| crystal | method | remark | thermodynamic energy threshold E_thr at 0 K [eV] |
|---|---|---|---|
| gas-phase electron-impact dissociative ionization e + ZrOCl → ZrO⁺ + Cl + 2e | PBE0-D3(BJ)//ωB97X-D3(BJ) | not checked against measurements | 11.59 |
| the gas-phase dissociative electron attachment e⁻ + GeCl3Br → GeCl3 + Br⁻ | B2GP-PLYP-D3(BJ)//ωB97X-D3(BJ) | not checked against measurements | -0.04 |